First-principles data

harmonic transition-state theory on r2SCAN+rVV10//rev-vdW-DF2 predicts that splitting of Al(CH3)3* into Al(CH3)2* and CH3* on the (110) face of molybdenum with preadsorbed chlorine at 5.3 × 10¹⁴ cm⁻² (periodic surface cell of 1.12 square nanometres) (remark: the same calculation in rev-vdW-DF2 missed its lab check on clean surfaces' barriers; an adsorbed state may be short-lived; the layer rearranges into a higher form than its reference, and a lower one may exist; may be too fast, as any rise to the separated fragments isn't counted) has a log10(k_1/s⁻¹), forward step, T = 200 °C of 10.2, a log10(k_1/s⁻¹), forward step, T = 300 °C of 10.8 and a log10(k_1/s⁻¹), forward step, T = 400 °C of 11.3.
harmonic transition-state theory on rev-vdW-DF2 gives the elementary step cyclo[CH(O)CH2CH2CHCHCH2CH2CH]* + O* -> cyclo[CCH(O)CH2CH2CHCHCH2CH2]* + OH* on the Rh(100) surface (remark: this method missed its lab check on barriers) a log10 k_fwd (s⁻¹ per site, unit coverages) at 200 °C of 4.9, a log10 k_fwd (s⁻¹ per site, unit coverages) at 300 °C of 6.3, a log10 k_fwd (s⁻¹ per site, unit coverages) at 400 °C of 7.3 and a log10 of the reverse rate constant in s⁻¹ at 300 °C, per site at unit coverages of 0.8.
harmonic transition-state theory on optB88-vdW//rev-vdW-DF2 gives the decomposition of surface-bound AlF2 to surface-bound AlF and fluorine adatom on Pt(111) (remark: the same calculation in rev-vdW-DF2 missed its lab check on barriers) a log10(k_1/s⁻¹), forward step, T = 200 °C of -5.7, a log10(k_1/s⁻¹), forward step, T = 300 °C of -2.6, a log10(k_1/s⁻¹), forward step, T = 400 °C of -0.4 and a log10 of the reverse rate constant in s⁻¹ at 300 °C, per site at unit coverages of 10.9.
harmonic transition-state theory on optB88-vdW//rev-vdW-DF2 predicts that CHNH2* splitting into NH2* and CH* on the (110) facet of D0₂₃-ZrAl3, Al-terminated (remark: the same calculation in rev-vdW-DF2 missed its lab check on barriers) has a log10(k_1/s⁻¹), forward step, T = 200 °C of 7.2, a log10(k_1/s⁻¹), forward step, T = 300 °C of 8.3, a log10(k_1/s⁻¹), forward step, T = 400 °C of 9.2 and a log10 of the reverse rate constant in s⁻¹ at 300 °C, per site at unit coverages of -8.1.
harmonic transition-state theory on r2SCAN+rVV10//rev-vdW-DF2 predicts that the surface dissociation step CH2NH* + * → CH2N* + H* on Al/Ru-terminated RuAl(110) (remark: the same calculation in rev-vdW-DF2 missed its lab check on barriers; the slab's lower magnetic state isn't used) has a log10(k_1/s⁻¹), forward step, T = 200 °C of 6.7, a log10(k_1/s⁻¹), forward step, T = 300 °C of 7.9, a log10(k_1/s⁻¹), forward step, T = 400 °C of 8.7, a log10 of the reverse rate constant in s⁻¹ at 300 °C, per site at unit coverages of 1.5 and a log10 of the reactive sticking probability at 300 °C of 0.0.
harmonic transition-state theory on r2SCAN+rVV10//rev-vdW-DF2 predicts that the reaction HCOOH* → HCOO* + H* on Ru(0001) precovered with 5.9 CO per nm² (1.02 nm² cell) (remark: the same calculation in rev-vdW-DF2 missed its lab check on clean surfaces' barriers) has a log10(k_1/s⁻¹), forward step, T = 200 °C of 10.6, a log10(k_1/s⁻¹), forward step, T = 300 °C of 11.1, a log10(k_1/s⁻¹), forward step, T = 400 °C of 11.5 and a log10 of the reverse rate constant in s⁻¹ at 300 °C, per site at unit coverages of 1.4.
harmonic transition-state theory on rev-vdW-DF2 predicts that SiCl4* → SiCl3* + Cl* on CoSi(100) (Co/Si-terminated) with 0.6 nm⁻² of preadsorbed 1,4-diisopropyl-1,4-diazabutadiene (1.56 nm² cell, iPr-dad: 1,4-diisopropyl-1,4-diazabutadiene) (remark: this method missed its lab check on clean surfaces' barriers; DFT didn't follow the whole path; may be too fast, as any rise to the separated fragments isn't counted) has a log10(k_1/s⁻¹), forward step, T = 200 °C of 9.7, a log10(k_1/s⁻¹), forward step, T = 300 °C of 10.1 and a log10(k_1/s⁻¹), forward step, T = 400 °C of 10.5.
harmonic transition-state theory on RPBE//rev-vdW-DF2 gives the reaction AlH3(N(CH3)3)* → AlH2(N(CH3)3)* + H* on Ir(111) precovered with 1.9 hfac per nm² (1.61 nm² cell, hfac: hexafluoroacetylacetonate) (remark: it may split as it lands; may be too fast, as any rise to the separated fragments isn't counted) a log10(k_1/s⁻¹), forward step, T = 200 °C of 12.1, a log10(k_1/s⁻¹), forward step, T = 300 °C of 12.3 and a log10(k_1/s⁻¹), forward step, T = 400 °C of 12.5.
harmonic transition-state theory on optB88-vdW//rev-vdW-DF2 gives the reaction HfF2* → HfF* + F* on Hf/N-terminated HfN(100) (remark: the same calculation in rev-vdW-DF2 missed its lab check on barriers) a log10(k_1/s⁻¹), forward step, T = 200 °C of -5.5, a log10(k_1/s⁻¹), forward step, T = 300 °C of -2.3, a log10(k_1/s⁻¹), forward step, T = 400 °C of 0.0 and a log10 of the reverse rate constant in s⁻¹ at 300 °C, per site at unit coverages of 4.9.
harmonic transition-state theory on RPBE//rev-vdW-DF2 predicts that the reaction Co(iPr-dad)2* → Co(iPr-dad)* + iPr-dad* on Si-terminated CoSi2(111) precovered with 16.1 Si per nm² (1.49 nm² cell, iPr-dad: 1,4-diisopropyl-1,4-diazabutadiene) (remark: the surface itself rearranges; only an estimate, as no saddle converged; may be too fast, as any rise to the separated fragments isn't counted; the reactant is unbound in this method, so this means little) has a log10(k_1/s⁻¹), forward step, T = 200 °C of -9.0, a log10(k_1/s⁻¹), forward step, T = 300 °C of -5.3 and a log10(k_1/s⁻¹), forward step, T = 400 °C of -2.6.
harmonic transition-state theory on r2SCAN+rVV10//rev-vdW-DF2 gives Si(CH3)3(ads) → Si(CH3)2(ads) + CH3(ads) on Al/Cu-terminated θ CuAl2(101) (remark: the same calculation in rev-vdW-DF2 missed its lab check on barriers) a log10(k_1/s⁻¹), forward step, T = 200 °C of 7.4, a log10(k_1/s⁻¹), forward step, T = 300 °C of 8.4, a log10(k_1/s⁻¹), forward step, T = 400 °C of 9.0 and a log10 of the reverse rate constant in s⁻¹ at 300 °C, per site at unit coverages of 8.4.
harmonic transition-state theory on rev-vdW-DF2 gives the dissociation of adsorbed AlCl3 into adsorbed AlCl2 and Cl on CH2CHCH2-precovered Al/Co-terminated CoAl(110) (3.3 CH2CHCH2/nm²) (periodic surface cell of 0.91 square nanometres) (remark: this method missed its lab check on clean surfaces' barriers; the barrier may be too high, as the path starts above the reactants' lowest state; the saddle has no imaginary mode on a rigid slab; the layer rearranges into a higher form than its reference, and a lower one may exist; may be too fast, as any rise to the separated fragments isn't counted) a log10(k_1/s⁻¹), forward step, T = 200 °C of 5.5, a log10(k_1/s⁻¹), forward step, T = 300 °C of 6.7, a log10(k_1/s⁻¹), forward step, T = 400 °C of 7.6 and a log10 γ (reaction probability per gas-phase collision with the surface, no blocking by the layer, 300 °C) of 0.0.
harmonic transition-state theory on r2SCAN+rVV10//rev-vdW-DF2 predicts that the reaction Rh(PF3)* → Rh* + PF3* on Si-terminated MnP-type RhSi(011) (axes b < a < c) precovered with 15.2 Si per nm² (periodic surface cell of 1.58 square nanometres) (remark: the same calculation in rev-vdW-DF2 missed its lab check on clean surfaces' barriers; the surface itself rearranges; only an estimate, as no saddle converged) has a log10(k_1/s⁻¹), forward step, T = 200 °C of -5.3, a log10(k_1/s⁻¹), forward step, T = 300 °C of -2.1, a log10(k_1/s⁻¹), forward step, T = 400 °C of 0.2 and a log10 of the reverse rate constant in s⁻¹ at 300 °C, per site at unit coverages of 10.8.
harmonic transition-state theory on r2SCAN+rVV10//rev-vdW-DF2 predicts that Ni(tmeda)Cl2* + Al(CH3)2* → Ni(tmeda)Cl* + Al(CH3)2Cl* on Al-terminated Ni2Al3(10-11) (tmeda: tetramethylethylenediamine) (remark: the same calculation in rev-vdW-DF2 missed its lab check on barriers; a lower path, on which other bonds change too, may exist; a much lower path may exist) has a log10 k_fwd (s⁻¹ per site, unit coverages) at 200 °C of -2.6, a log10 k_fwd (s⁻¹ per site, unit coverages) at 300 °C of 0.1, a log10 k_fwd (s⁻¹ per site, unit coverages) at 400 °C of 2.1 and a log10 of the reverse rate constant in s⁻¹ at 300 °C, per site at unit coverages of -3.7.
harmonic transition-state theory on r2SCAN+rVV10//rev-vdW-DF2 gives the surface dissociation step SiIOCH(CH3)2* + * → SiOCH(CH3)2* + I* on Si/Ti-terminated Ti5Si3(0001) (remark: the same calculation in rev-vdW-DF2 missed its lab check on barriers; run without spin, with rev-vdW-DF2's change with spin added; the program warned about an electronic state) a log10(k_1/s⁻¹), forward step, T = 200 °C of 3.5, a log10(k_1/s⁻¹), forward step, T = 300 °C of 5.1, a log10(k_1/s⁻¹), forward step, T = 400 °C of 6.2 and a log10 of the reverse rate constant in s⁻¹ at 300 °C, per site at unit coverages of -2.5.
harmonic transition-state theory on rev-vdW-DF2 gives the reaction Al(N(CH3)2)3* → Al(N(CH3)2)2* + N(CH3)2* on Al/Ni-terminated NiAl(110) precovered with 3.0 (EtCp) per nm² (periodic surface cell of 1.64 square nanometres) (remark: this method missed its lab check on clean surfaces' barriers; it may split as it lands; the layer rearranges into a higher form than its reference, and a lower one may exist; may be too fast, as any rise to the separated fragments isn't counted) a log10(k_1/s⁻¹), forward step, T = 200 °C of -13.3, a log10(k_1/s⁻¹), forward step, T = 300 °C of -9.4 and a log10(k_1/s⁻¹), forward step, T = 400 °C of -6.7.